Within HSE06, Co3Ni2 (No. 123) (+0.75% biaxial strain in the (110) plane) is found to have a density of states within about 0.2 eV of the Fermi level of 0.407 states/eV per atom, a spin polarisation near the Fermi level of -50.26 % and a largest spin moment on one atom of 2.125 μB.